* ordered Al$_{0.25}$Ga$_{0.75}$P (P-42m), carbon at the phosphorus position, +2.4% biaxial strain in the (001) plane, 1/16 doping: PBEsol energy of substitution 2.82 eV
* ordered BiSb$_{0.25}$As$_{0.75}$ (R3m): PET-OMAD-S (machine-learned potential) elastic stiffness coefficient c$_{44}$ 25.32 GPa, highest Γ-point phonon frequency of the simulation cell 146.7 cm⁻¹, alloy formation enthalpy from the R3m parent compounds BiSb and BiAs 17.77 meV atom⁻¹
* Pt$_{2}$Sn$_{2}$S$_{4}$Te$_{3}$Se, two-dimensional crystal: LAK (remark: doubtful) valence band maximum below the vacuum level 4.75 eV
* Ga$_{2}$AlIn$_{3}$Se$_{6}$, two-dimensional crystal: HSE06 (remark: doubtful) conduction band minimum below the vacuum level 3.97 eV